Relaxed structures from a DFT study of Mg on Hf's site next to Sc on Hf's site in HfZrO4 (Pc)

They can include metastable forms and reference structures, such as a clean host or a free molecule. Learned potentials proposed many of the starting structures, and made any amorphous part.

A periodic cell (Hf22MgO96ScZr24, charge -1), relaxed in HSE06:
144
Lattice="-5.2703 -10.0914 5.0721 -5.2277 5.0457 -10.1443 5.2845 -5.0457 -10.1443" pbc="T T T"
Zr 0.005 -1.165 -17.831
O -1.435 -4.945 -16.524
O -1.385 -0.074 -16.46
O 0.233 -2.423 -16.061
O -3.179 -2.842 -15.937
Hf -2.408 -6.212 -15.207
Hf -2.56 -1.116 -15.115
Mg 0.234 -4.097 -15.011
O -3.807 -5.223 -13.951
O -1.204 0.192 -13.961
O -1.211 -4.904 -13.922
O -3.84 -0.147 -13.923
O -4.474 -2.83 -13.453
O -1.855 -2.188 -13.467
O -4.508 -7.897 -13.437
O -1.883 -7.239 -13.396
O 0.75 -2.901 -13.258
Zr -5.378 -6.242 -12.677
Zr -0.123 -6.213 -12.668
Zr -2.721 -3.891 -12.704
Zr 2.479 -3.847 -12.661
Zr -0.097 -1.212 -12.692
Zr -2.741 1.211 -12.666
Zr -2.734 -8.905 -12.648
O -4.046 -10.149 -11.467
O -1.344 -9.864 -11.403
O -4.012 -5.226 -11.407
O 1.251 -5.245 -11.351
O 3.879 -4.867 -11.391
O -1.374 -4.848 -11.387
O -4.009 -0.196 -11.418
O -1.38 0.179 -11.41
O -5.984 -7.304 -10.91
O -3.316 -2.854 -10.888
O -5.963 -2.212 -10.892
O -3.315 2.19 -10.91
O -3.319 -7.868 -10.845
O -0.681 -7.215 -10.831
O 1.965 -2.877 -10.79
O -0.68 -2.183 -10.84
Hf -2.42 -1.186 -10.16
Hf -5.06 1.164 -10.177
Sc -2.389 -11.182 -10.078
Hf -5.049 -8.933 -10.13
Hf 0.2 -8.917 -10.142
Hf -2.414 -6.211 -10.127
Hf 2.84 -6.223 -10.116
Hf -5.044 -3.863 -10.135
Hf 0.218 -3.866 -10.123
O -3.84 -10.262 -8.874
O -1.178 -9.872 -8.852
O -3.8 -5.213 -8.872
O -6.426 -4.876 -8.889
O -1.165 -4.857 -8.86
O 4.093 -4.836 -8.865
O -3.808 -0.187 -8.902
O -6.42 0.174 -8.895
O -1.188 0.177 -8.883
O 1.476 -5.231 -8.829
O -4.473 2.193 -8.471
O -7.155 -2.194 -8.359
O -1.895 -12.268 -8.302
O -4.536 -7.902 -8.342
O 0.739 -7.902 -8.324
O -7.16 -7.209 -8.343
O -1.914 -7.208 -8.307
O 3.426 -7.241 -8.306
O -4.536 -2.857 -8.335
O 0.733 -2.881 -8.292
O -1.908 -2.176 -8.339
Zr -0.16 -11.271 -7.606
Zr -2.774 -8.92 -7.608
Zr 2.517 -8.929 -7.612
Zr -5.387 -6.219 -7.605
Zr -0.14 -6.232 -7.599
Zr -8.024 -3.856 -7.612
Zr 2.511 -3.881 -7.566
Zr -2.776 -3.849 -7.59
Zr -0.146 -1.183 -7.608
Zr -5.388 -1.148 -7.552
Zr -2.805 1.14 -7.645
O -4.017 -10.284 -6.324
O 1.203 -10.244 -6.331
O -1.407 -9.897 -6.32
O -9.281 -5.23 -6.341
O -4.031 -5.234 -6.326
O 1.184 -5.208 -6.296
O -6.653 -4.865 -6.337
O -1.418 -4.858 -6.32
O -3.971 -0.188 -6.343
O -1.415 0.214 -6.334
O -3.605 2.419 -5.925
O -0.698 -12.262 -5.779
O -3.334 -7.905 -5.792
O -5.963 -7.248 -5.816
O -0.676 -7.228 -5.782
O -3.334 -2.868 -5.776
O 1.934 -2.889 -5.761
O -8.592 -2.848 -5.822
O -5.954 -2.204 -5.775
O -0.717 -2.167 -5.807
Hf 0.193 -13.945 -5.086
Hf -2.439 -11.268 -5.059
Hf -5.069 -8.92 -5.071
Hf 0.19 -8.923 -5.07
Hf -7.688 -6.233 -5.081
Hf -2.45 -6.222 -5.067
Hf 0.135 -3.833 -5.06
Hf -2.479 -1.146 -5.072
Hf -5.072 -3.88 -5.048
O -3.824 -10.275 -3.799
O -1.182 -9.907 -3.802
O -9.062 -5.219 -3.83
O -3.817 -5.238 -3.801
O -6.452 -4.893 -3.807
O -1.201 -4.877 -3.8
O -1.205 0.18 -3.81
O -3.81 -0.245 -3.745
O -4.55 -7.92 -3.267
O -7.174 -7.252 -3.298
O -1.918 -7.243 -3.272
O 0.703 -2.852 -3.268
O -1.911 -2.204 -3.278
O -1.931 -12.268 -3.242
O -4.563 -2.894 -3.233
Zr -2.793 -8.913 -2.524
Zr -5.449 -6.247 -2.5
Zr -0.176 -6.243 -2.524
Zr -2.794 -3.862 -2.528
Zr -0.169 -1.171 -2.535
O -4.05 -10.283 -1.257
O -1.416 -9.925 -1.257
O -1.418 -4.877 -1.266
O -4.04 -5.248 -1.249
O -6.08 -7.282 -0.754
O -3.377 -7.897 -0.734
O -3.334 -2.866 -0.7
O -0.725 -2.192 -0.734
Hf -2.464 -11.266 0.003
Hf -5.112 -8.904 -0.001
Hf -2.462 -6.226 0.011
O -3.837 -10.267 1.259
O -3.838 -5.235 1.268
O -4.567 -7.909 1.793

A periodic cell (Hf22MgO96ScZr24, charge -3), relaxed in HSE06:
144
Lattice="-5.2703 -10.0914 5.0721 -5.2277 5.0457 -10.1443 5.2845 -5.0457 -10.1443" pbc="T T T"
Zr -0.111 -1.193 -17.697
O -1.41 -4.911 -16.511
O -1.42 0.199 -16.464
O -0.716 -2.166 -15.941
Hf -2.404 -6.215 -15.203
Sc 0.259 -3.823 -15.178
Hf -2.412 -1.188 -15.217
O -1.19 0.195 -13.954
O -3.8 -5.221 -13.948
O -1.193 -4.868 -13.943
O -3.806 -0.181 -13.947
O -4.517 -7.896 -13.418
O -1.892 -7.232 -13.393
O -4.518 -2.868 -13.404
O -1.901 -2.159 -13.395
O 0.731 -2.882 -13.312
Zr -5.369 -6.236 -12.668
Zr -0.13 -6.202 -12.693
Zr -2.734 -3.864 -12.687
Zr 2.491 -3.851 -12.668
Zr -0.099 -1.173 -12.704
Zr -2.75 1.178 -12.687
Zr -2.737 -8.948 -12.63
O -4.105 -10.158 -11.485
O -1.327 -9.855 -11.422
O -4.003 -5.215 -11.403
O 1.24 -5.238 -11.383
O 3.88 -4.864 -11.395
O -1.377 -4.845 -11.397
O -3.996 -0.186 -11.407
O -1.374 0.198 -11.409
O -5.945 -7.225 -10.859
O -3.306 -2.847 -10.85
O -5.934 -2.182 -10.869
O -3.322 2.197 -10.894
O -3.317 -7.874 -10.848
O -0.678 -7.207 -10.837
O 1.956 -2.882 -10.793
O -0.679 -2.173 -10.842
Hf -5.047 -8.936 -10.142
Hf 0.16 -8.947 -10.15
Hf -2.413 -6.221 -10.133
Hf 2.825 -6.229 -10.136
Hf -5.042 -3.856 -10.136
Hf 0.2 -3.863 -10.137
Hf -2.413 -1.151 -10.125
Hf -5.04 1.176 -10.141
Mg -2.402 -11.347 -10.034
O -3.845 -10.277 -8.895
O -3.802 -5.216 -8.873
O 1.447 -5.231 -8.867
O -6.425 -4.867 -8.882
O -1.176 -4.859 -8.865
O 4.081 -4.868 -8.862
O -3.806 -0.157 -8.87
O -6.432 0.184 -8.89
O -1.142 0.154 -8.887
O -1.17 -9.886 -8.84
O -4.55 2.203 -8.378
O -4.53 -7.907 -8.331
O 0.706 -7.916 -8.324
O -7.166 -7.219 -8.34
O -1.921 -7.217 -8.321
O 3.324 -7.23 -8.341
O -4.539 -2.864 -8.322
O 0.705 -2.875 -8.314
O -7.155 -2.183 -8.349
O -1.917 -2.178 -8.325
O -1.883 -12.288 -8.209
Zr -2.769 -8.967 -7.656
Zr -0.173 -11.277 -7.613
Zr 2.485 -8.921 -7.599
Zr -5.39 -6.234 -7.608
Zr -0.146 -6.245 -7.602
Zr -8.024 -3.853 -7.609
Zr -2.771 -3.857 -7.591
Zr 2.482 -3.867 -7.602
Zr -0.145 -1.175 -7.599
Zr -5.385 -1.149 -7.578
Zr -2.811 1.26 -7.491
O -4.011 -10.288 -6.33
O 1.212 -10.275 -6.327
O -1.403 -9.9 -6.314
O -9.283 -5.229 -6.342
O -4.032 -5.238 -6.33
O 1.211 -5.226 -6.329
O -6.653 -4.865 -6.342
O -1.412 -4.869 -6.326
O -4.007 -0.232 -6.323
O -1.392 0.168 -6.33
O -3.326 -7.912 -5.794
O 1.904 -7.908 -5.79
O -5.955 -7.24 -5.811
O -0.702 -7.228 -5.775
O -8.583 -2.858 -5.807
O -3.328 -2.878 -5.773
O 1.913 -2.849 -5.784
O -5.96 -2.206 -5.783
O -0.719 -2.197 -5.793
O -3.377 2.214 -5.84
O -0.682 -12.263 -5.733
Hf 0.2 -13.966 -5.052
Hf -2.429 -11.274 -5.062
Hf -5.06 -8.915 -5.066
Hf 0.179 -8.927 -5.072
Hf -7.695 -6.22 -5.076
Hf -2.455 -6.234 -5.068
Hf -5.074 -3.88 -5.054
Hf 0.174 -3.868 -5.071
Hf -2.47 -1.158 -5.069
O -3.805 -10.275 -3.801
O -1.189 -9.911 -3.791
O -9.054 -5.218 -3.828
O -3.813 -5.221 -3.802
O -6.449 -4.882 -3.819
O -1.192 -4.867 -3.805
O -3.817 -0.201 -3.778
O -1.192 0.176 -3.809
O -4.533 -7.912 -3.27
O -7.168 -7.239 -3.31
O -1.915 -7.222 -3.259
O -4.556 -2.871 -3.255
O 0.701 -2.869 -3.268
O -1.923 -2.183 -3.258
O -1.931 -12.258 -3.23
Zr -2.783 -8.907 -2.53
Zr -5.456 -6.238 -2.479
Zr -0.146 -6.224 -2.538
Zr -2.79 -3.862 -2.525
Zr -0.159 -1.177 -2.533
O -4.037 -10.271 -1.262
O -1.404 -9.896 -1.255
O -4.014 -5.249 -1.254
O -1.397 -4.862 -1.267
O -5.963 -7.275 -0.763
O -3.323 -7.912 -0.714
O -3.351 -2.866 -0.717
O -0.726 -2.195 -0.731
Hf -2.451 -11.26 -0.001
Hf -5.098 -8.896 -0.004
Hf -2.45 -6.216 0.003
O -3.826 -10.278 1.269
O -3.835 -5.231 1.265
O -4.554 -7.914 1.798

A periodic cell (Hf22MgO96ScZr24, charge -1), relaxed in DD-r2SCAN (20.5% exact exchange):
144
Lattice="-5.2573 -10.0683 5.0593 -5.2122 5.0342 -10.1186 5.2723 -5.0342 -10.1186" pbc="T T T"
Zr 0.008 -1.162 -17.782
O -1.416 -4.928 -16.477
O -1.365 -0.063 -16.413
O 1.662 -2.631 -16
O 0.213 -2.406 -16
O -3.164 -2.84 -15.88
Hf -2.396 -6.194 -15.167
Hf -2.542 -1.112 -15.078
Mg 0.237 -4.09 -14.978
O -3.8 -5.218 -13.916
O -1.209 -4.885 -13.889
O -3.831 -0.156 -13.891
O -1.203 0.2 -13.925
O -4.499 -7.89 -13.39
O -4.467 -2.837 -13.405
O -1.855 -2.17 -13.418
O -1.882 -7.209 -13.349
O 0.738 -2.909 -13.209
Zr -2.709 -3.883 -12.67
Zr -0.091 -1.208 -12.656
Zr -2.721 -8.885 -12.618
Zr -5.358 -6.225 -12.644
Zr -0.117 -6.196 -12.636
Zr 2.478 -3.84 -12.629
Zr -2.729 1.206 -12.633
O -4.017 -10.136 -11.432
O -1.327 -9.835 -11.374
O -3.988 -5.217 -11.375
O 3.881 -4.85 -11.359
O -1.358 -4.833 -11.356
O -3.986 -0.199 -11.387
O -1.364 0.182 -11.378
O 1.261 -5.237 -11.321
O -5.962 -7.282 -10.869
O -5.941 -2.203 -10.85
O -3.299 2.181 -10.866
O -3.303 -7.855 -10.803
O -0.672 -7.193 -10.787
O -3.3 -2.851 -10.845
O -0.67 -2.173 -10.794
O 1.967 -2.874 -10.748
Sc -2.386 -11.151 -10.057
Hf -5.032 -8.917 -10.105
Hf 0.202 -8.897 -10.113
Hf -2.405 -6.195 -10.1
Hf 2.836 -6.205 -10.089
Hf -5.028 -3.856 -10.109
Hf 0.221 -3.859 -10.096
Hf -2.411 -1.18 -10.131
Hf -5.043 1.16 -10.149
O -3.835 -10.246 -8.852
O -3.795 -5.209 -8.851
O -6.414 -4.857 -8.867
O -3.802 -0.193 -8.879
O -6.408 0.182 -8.874
O -1.191 0.186 -8.86
O -1.18 -9.842 -8.832
O 1.468 -5.225 -8.809
O -1.167 -4.837 -8.839
O 4.078 -4.818 -8.843
O -4.469 2.177 -8.434
O -1.897 -12.228 -8.268
O -4.53 -7.895 -8.31
O 0.733 -7.894 -8.288
O -7.147 -7.181 -8.309
O -1.915 -7.18 -8.273
O 3.411 -7.213 -8.273
O -4.528 -2.862 -8.302
O 0.726 -2.884 -8.258
O -7.14 -2.178 -8.326
O -1.908 -2.159 -8.304
Zr -0.156 -11.242 -7.586
Zr -2.763 -8.9 -7.588
Zr 2.515 -8.909 -7.59
Zr -5.369 -6.204 -7.585
Zr -0.136 -6.215 -7.579
Zr -7.999 -3.848 -7.591
Zr -2.764 -3.842 -7.57
Zr -0.143 -1.178 -7.587
Zr -2.795 1.138 -7.622
Zr 2.508 -3.872 -7.546
Zr -5.37 -1.145 -7.533
O -3.995 -10.264 -6.306
O 1.212 -10.224 -6.312
O -1.391 -9.869 -6.302
O -9.244 -5.222 -6.323
O -4.009 -5.225 -6.308
O 1.194 -5.2 -6.28
O -6.623 -4.85 -6.319
O -1.402 -4.843 -6.302
O -3.952 -0.191 -6.324
O -1.402 0.216 -6.315
O -3.32 -7.89 -5.763
O -5.941 -7.227 -5.786
O -0.668 -7.206 -5.751
O -8.563 -2.845 -5.793
O -0.708 -2.158 -5.776
O -0.69 -12.229 -5.749
O -3.319 -2.866 -5.747
O 1.935 -2.885 -5.731
O -5.933 -2.196 -5.747
Hf 0.195 -13.914 -5.071
Hf -5.054 -8.902 -5.057
Hf 0.192 -8.904 -5.056
Hf -7.666 -6.215 -5.068
Hf -2.441 -6.206 -5.053
Hf -2.47 -1.143 -5.057
Hf -2.43 -11.239 -5.045
Hf -5.057 -3.872 -5.035
Hf 0.139 -3.828 -5.047
O -3.82 -10.259 -3.791
O -1.184 -9.876 -3.794
O -9.042 -5.212 -3.822
O -3.813 -5.234 -3.791
O -6.44 -4.873 -3.799
O -1.203 -4.858 -3.791
O -1.207 0.187 -3.801
O -3.804 -0.249 -3.74
O -7.164 -7.222 -3.275
O -1.919 -7.214 -3.252
O -1.911 -2.188 -3.255
O -1.931 -12.227 -3.222
O -4.545 -7.912 -3.247
O -4.556 -2.896 -3.214
O 0.696 -2.858 -3.246
Zr -2.783 -8.894 -2.517
Zr -5.431 -6.23 -2.493
Zr -0.172 -6.227 -2.517
Zr -2.784 -3.855 -2.52
Zr -0.164 -1.167 -2.527
O -4.03 -10.263 -1.252
O -1.402 -9.897 -1.251
O -1.404 -4.862 -1.261
O -4.02 -5.24 -1.244
O -3.365 -7.881 -0.718
O -6.065 -7.264 -0.74
O -3.319 -2.863 -0.683
O -0.716 -2.181 -0.717
Hf -2.455 -11.237 0.004
Hf -5.098 -8.886 0
Hf -2.454 -6.209 0.012
O -3.833 -10.251 1.255
O -3.834 -5.23 1.264
O -4.562 -7.9 1.8

A periodic cell (Hf22MgO96ScZr24, charge -3), relaxed in DD-r2SCAN (20.5% exact exchange):
144
Lattice="-5.2573 -10.0683 5.0593 -5.2122 5.0342 -10.1186 5.2723 -5.0342 -10.1186" pbc="T T T"
Zr -0.105 -1.19 -17.653
O -1.393 -4.894 -16.466
O -1.404 0.203 -16.423
O -0.709 -2.157 -15.888
Hf -2.396 -6.198 -15.166
Hf -2.403 -1.183 -15.18
Sc 0.256 -3.82 -15.142
O -3.797 -5.217 -13.916
O -1.197 -4.851 -13.91
O -3.803 -0.188 -13.915
O -1.192 0.202 -13.922
O -4.511 -7.89 -13.374
O -4.514 -2.874 -13.358
O -1.893 -7.205 -13.348
O 0.719 -2.89 -13.265
O -1.904 -2.143 -13.35
Zr -0.127 -6.187 -12.661
Zr -2.725 -3.857 -12.656
Zr -0.098 -1.171 -12.672
Zr -2.741 1.174 -12.655
Zr -2.728 -8.929 -12.599
Zr -5.353 -6.221 -12.637
Zr 2.487 -3.845 -12.638
O -4.081 -10.143 -11.45
O -1.313 -9.826 -11.395
O -3.983 -5.208 -11.374
O 1.248 -5.229 -11.355
O -1.364 -4.831 -11.368
O 3.879 -4.849 -11.366
O -3.977 -0.19 -11.379
O -1.361 0.2 -11.38
O -3.309 2.187 -10.855
O -3.305 -7.86 -10.808
O -5.925 -7.205 -10.819
O -0.671 -7.185 -10.795
O 1.956 -2.881 -10.752
O -3.293 -2.845 -10.809
O -5.915 -2.173 -10.829
O -0.673 -2.164 -10.799
Hf -5.032 -8.919 -10.117
Hf 0.162 -8.928 -10.123
Hf -2.407 -6.204 -10.108
Hf 2.819 -6.212 -10.111
Hf -5.029 -3.85 -10.111
Hf 0.2 -3.857 -10.112
Hf -2.408 -1.147 -10.1
Hf -5.027 1.171 -10.117
Mg -2.4 -11.319 -10.01
O -3.841 -10.262 -8.875
O -3.8 -5.212 -8.854
O -6.417 -4.848 -8.863
O -3.803 -0.166 -8.852
O -6.423 0.192 -8.87
O -1.15 0.165 -8.864
O -1.175 -9.859 -8.824
O 1.435 -5.226 -8.848
O -1.181 -4.84 -8.846
O 4.063 -4.849 -8.843
O -4.526 -7.902 -8.3
O 0.698 -7.91 -8.29
O -7.155 -7.192 -8.309
O -1.923 -7.191 -8.29
O 3.309 -7.201 -8.308
O -4.535 -2.869 -8.291
O 0.695 -2.88 -8.282
O -7.144 -2.167 -8.317
O -1.92 -2.162 -8.293
O -4.545 2.185 -8.347
O -1.889 -12.246 -8.178
Zr -0.171 -11.249 -7.596
Zr -2.761 -8.948 -7.638
Zr 2.481 -8.901 -7.579
Zr -5.375 -6.219 -7.591
Zr -0.144 -6.229 -7.583
Zr -2.762 -3.85 -7.573
Zr 2.477 -3.859 -7.585
Zr -8.002 -3.847 -7.59
Zr -0.144 -1.171 -7.58
Zr -5.37 -1.146 -7.56
Zr -2.799 1.253 -7.475
O -3.993 -10.269 -6.314
O 1.219 -10.256 -6.311
O -1.39 -9.873 -6.299
O -9.25 -5.221 -6.326
O -4.013 -5.23 -6.314
O 1.217 -5.219 -6.313
O -6.627 -4.851 -6.326
O -1.399 -4.855 -6.31
O -3.985 -0.239 -6.309
O -1.379 0.17 -6.313
O -3.315 -7.899 -5.766
O 1.903 -7.894 -5.761
O -5.936 -7.22 -5.785
O -8.557 -2.856 -5.779
O 1.911 -2.848 -5.757
O -5.941 -2.197 -5.756
O -0.713 -2.188 -5.766
O -3.362 2.203 -5.814
O -0.677 -12.23 -5.706
O -0.697 -7.208 -5.746
O -3.315 -2.877 -5.745
Hf -2.424 -11.245 -5.051
Hf -5.048 -8.898 -5.053
Hf 0.178 -8.91 -5.06
Hf -7.675 -6.204 -5.064
Hf -2.45 -6.218 -5.055
Hf 0.173 -3.863 -5.059
Hf -2.463 -1.155 -5.056
Hf 0.198 -13.936 -5.04
Hf -5.061 -3.874 -5.042
O -3.805 -10.26 -3.795
O -1.196 -9.881 -3.786
O -9.041 -5.216 -3.819
O -3.814 -5.219 -3.794
O -6.441 -4.863 -3.812
O -1.199 -4.849 -3.798
O -3.815 -0.209 -3.774
O -1.198 0.184 -3.801
O -4.53 -7.905 -3.25
O -7.156 -7.212 -3.294
O -1.934 -12.219 -3.212
O -1.919 -7.194 -3.239
O -4.552 -2.876 -3.236
O 0.691 -2.874 -3.25
O -1.925 -2.168 -3.239
Zr -2.776 -8.889 -2.524
Zr -5.441 -6.222 -2.473
Zr -0.146 -6.209 -2.532
Zr -2.783 -3.855 -2.519
Zr -0.158 -1.173 -2.528
O -4.019 -10.252 -1.259
O -1.393 -9.871 -1.252
O -3.995 -5.241 -1.25
O -1.386 -4.847 -1.263
O -3.312 -7.899 -0.699
O -5.946 -7.25 -0.746
O -3.339 -2.864 -0.702
O -0.721 -2.185 -0.716
Hf -2.446 -11.233 -0.002
Hf -5.088 -8.877 -0.005
Hf -2.446 -6.199 0.003
O -3.826 -10.262 1.262
O -3.833 -5.226 1.259
O -4.553 -7.907 1.804

A periodic cell (Hf22MgO96ScZr24, charge -1), relaxed in r2SCAN:
144
Lattice="-5.2808 -10.1022 5.078 -5.2348 5.0511 -10.1561 5.2962 -5.0511 -10.1561" pbc="T T T"
Zr 0.011 -1.167 -17.85
O -1.423 -4.943 -16.534
O -1.372 -0.062 -16.473
O 1.674 -2.641 -16.055
O 0.198 -2.408 -16.055
O -3.175 -2.847 -15.937
Hf -2.406 -6.215 -15.226
Hf -2.551 -1.114 -15.135
Mg 0.243 -4.104 -15.039
O -3.812 -5.239 -13.968
O -1.203 0.205 -13.977
O -1.209 -4.899 -13.941
O -3.843 -0.159 -13.942
O -4.491 -2.85 -13.453
O -1.866 -2.176 -13.468
O -4.522 -7.918 -13.441
O -1.894 -7.231 -13.399
O 0.739 -2.921 -13.257
Zr -2.731 -8.916 -12.667
Zr -5.38 -6.246 -12.694
Zr -0.116 -6.217 -12.684
Zr -2.719 -3.898 -12.72
Zr 2.491 -3.852 -12.677
Zr -0.091 -1.211 -12.706
Zr -2.74 1.211 -12.682
O -4.035 -10.168 -11.472
O -1.334 -9.865 -11.413
O 1.265 -5.256 -11.36
O -4.009 -5.236 -11.414
O 3.895 -4.866 -11.398
O -1.367 -4.848 -11.395
O -4.007 -0.2 -11.427
O -1.373 0.183 -11.418
O -5.988 -7.309 -10.907
O -3.315 -2.859 -10.882
O -5.968 -2.213 -10.888
O -3.313 2.19 -10.904
O -3.317 -7.879 -10.839
O -0.674 -7.219 -10.824
O 1.976 -2.881 -10.784
O -0.673 -2.183 -10.832
Hf 0.207 -8.926 -10.153
Hf -2.419 -1.185 -10.173
Hf -5.064 1.163 -10.19
Sc -2.393 -11.184 -10.097
Hf -5.053 -8.946 -10.145
Hf -2.414 -6.216 -10.139
Hf 2.851 -6.226 -10.129
Hf -5.048 -3.869 -10.149
Hf 0.224 -3.872 -10.136
O -3.848 -10.282 -8.884
O -1.18 -9.871 -8.865
O -3.806 -5.228 -8.883
O -6.437 -4.871 -8.9
O -1.167 -4.85 -8.871
O 4.102 -4.831 -8.875
O -3.815 -0.198 -8.914
O -6.431 0.183 -8.906
O -1.19 0.189 -8.894
O 1.48 -5.245 -8.841
O -4.493 2.178 -8.464
O -7.176 -2.184 -8.358
O -1.908 -12.266 -8.298
O -4.554 -7.923 -8.34
O 0.733 -7.923 -8.319
O -7.182 -7.202 -8.34
O -1.926 -7.202 -8.304
O 3.423 -7.235 -8.306
O -4.553 -2.874 -8.333
O 0.727 -2.896 -8.29
O -1.921 -2.164 -8.335
Zr -2.806 1.139 -7.655
Zr -0.155 -11.28 -7.617
Zr -2.774 -8.93 -7.618
Zr 2.529 -8.938 -7.62
Zr -5.391 -6.224 -7.616
Zr -0.134 -6.236 -7.609
Zr -8.033 -3.862 -7.622
Zr -2.775 -3.855 -7.601
Zr 2.522 -3.885 -7.576
Zr -0.141 -1.183 -7.618
Zr -5.392 -1.149 -7.564
O -4.015 -10.299 -6.326
O 1.216 -10.259 -6.332
O -1.4 -9.901 -6.322
O -9.288 -5.241 -6.343
O -4.03 -5.244 -6.328
O 1.196 -5.217 -6.3
O -6.655 -4.865 -6.339
O -1.411 -4.859 -6.322
O -3.971 -0.195 -6.346
O -1.411 0.218 -6.336
O -0.693 -12.273 -5.769
O -3.334 -7.914 -5.782
O -5.967 -7.254 -5.805
O -0.67 -7.233 -5.77
O -8.601 -2.852 -5.813
O -3.333 -2.874 -5.765
O 1.943 -2.892 -5.75
O -5.959 -2.206 -5.765
O -0.711 -2.168 -5.796
Hf 0.198 -13.962 -5.093
Hf -2.439 -11.277 -5.066
Hf -5.075 -8.932 -5.078
Hf 0.194 -8.933 -5.077
Hf -7.698 -6.237 -5.09
Hf -2.45 -6.227 -5.073
Hf -5.077 -3.885 -5.056
Hf 0.141 -3.84 -5.068
Hf -2.479 -1.147 -5.079
O -3.831 -10.296 -3.804
O -1.184 -9.906 -3.808
O -3.825 -5.254 -3.805
O -9.076 -5.232 -3.836
O -6.463 -4.888 -3.814
O -1.203 -4.873 -3.804
O -3.816 -0.252 -3.754
O -1.208 0.19 -3.815
O -4.569 -7.941 -3.26
O -7.2 -7.244 -3.287
O -1.932 -7.237 -3.264
O 0.695 -2.87 -3.259
O -1.923 -2.193 -3.268
O -1.943 -12.266 -3.234
O -4.58 -2.908 -3.226
Zr -2.794 -8.924 -2.528
Zr -5.454 -6.251 -2.506
Zr -0.172 -6.249 -2.528
Zr -2.795 -3.868 -2.532
Zr -0.164 -1.17 -2.539
O -4.051 -10.298 -1.253
O -1.412 -9.93 -1.253
O -1.414 -4.878 -1.261
O -4.041 -5.258 -1.245
O -3.382 -7.905 -0.719
O -6.095 -7.291 -0.741
O -3.334 -2.869 -0.684
O -0.72 -2.192 -0.718
Hf -2.466 -11.275 0.002
Hf -5.121 -8.916 -0.003
Hf -2.464 -6.23 0.01
O -3.846 -10.288 1.26
O -3.846 -5.249 1.27
O -4.587 -7.93 1.806
